Crystal & Symmetry & Case & Method & Result \\
\hline
TaW2N3 & R32 & +3% biaxial strain in the (0001) plane & TPSS & density of states within about 0.2 eV of the Fermi level 0.488 states/eV per atom \\
SiGe & P3m1 & -0.8% biaxial strain in the (0001) plane & GW (G0W0 from PBE) & theoretical smallest direct gap 1.115 eV \\